First-principles data

At the r2SCAN level, the (111) surface plane of gupeiite (triiron silicide) shows a surface energy of 2.38 J/m2.